formula & case & functional & remark & log10 of the equilibrium fractional coverage by the intact molecule, ignoring reactions (250 °C) \\
\hline
a-TiO2 with a surface OH coverage of 4.1 per nm² & HfCl4 adsorbed on a full inhibitor layer of 3-hexyne (bound by hexyne + H* → C6H11*; 2.7 per nm²), A = 1.46 nm², P = 10 Pa & transition-state theory on rev-vdW-DF2//r2SCAN+rVV10 & not checked against measurements; one patch of a glass that a learned potential made; with estimated vibrations & 0.0 \\